compound; symmetry; theory; remark; Si5Ge3Sn2–Si5C3Sn2 mixing energy (Imm2 endmembers as reference) [meV per atom]
Si5Ge2CSn2; Imm2, #44; r2SCAN; doubtful: it includes the strain energy of another functional's geometry; -3.022